| compound | symmetry | case | theory | remark | result |
|---|---|---|---|---|---|
| Co6GaInSc4 | #164 | - | r2SCAN | doubtful: it relaxed to a cell whose proportions differ from the given one's by over 8% | formation energy -0.4 eV per atom |
| Ce4CuIn2Pt3 | #38 | - | PBEsol | - | formation energy -0.8 eV per atom |
| LiNaNiO2 | #156 | - | HSE06 | - | max. atomic spin moment ms 1.699 μB |
| (010)-oriented AsGa2InSb2 surface | #8 | 4.3 Å film | LDA | - | theoretical E_gap 1.2 eV |
| In5PtY3 | #189 | - | PBEsol | - | density of states within about 0.2 eV of the Fermi energy 0.295 states/eV per atom; arithmetic mean of the Voigt and Reuss shear moduli 49.95 GPa; modulus of elasticity (Hill average) 124.3 GPa; c11 138.1 GPa; c12 49.61 GPa; c13 56.47 GPa |
| MoO6W | #6 | nanosheet, 1 layer | HSEsol | doubtful | CBM depth below vacuum 6.9 eV |
| (11-20)-oriented Cl2IK3 surface | #164 | 4.6 Å film | r2SCAN | - | theoretical E_gap 4.6 eV |
| Zr6RuTe2 | P31m | Cl substituting for Te, 1 in 6 | HSE06 | - | density of states within about 0.4 eV of the Fermi energy 0.565 states/eV per atom |
| (100)-oriented AgBaMg2Zn surface | #107 | 4.6 Å film | optB86b-vdW | doubtful: it includes the strain energy of another functional's geometry | surface formation energy 0.8 J m-2 |
| Rh3Si | #140 | - | PBEsol | - | wavenumber of the lowest-lying optical phonon at the Brillouin zone centre (negative if imaginary) 71.00 cm⁻¹ |
| (11-20)-oriented GeS2Sc3 surface | #164 | 5.6 Å film | PBEsol | - | density of states within about 0.2 eV of the Fermi energy 0.781 states/eV per atom |
| AlIr2SrTa | #119 | neutral Al-on-Ir antisite defect, 25-atom cell, from the pure elements | PET-MAD-S 1.6 (machine-learned potential) | - | defect formation enthalpy ΔHf 1.8 eV |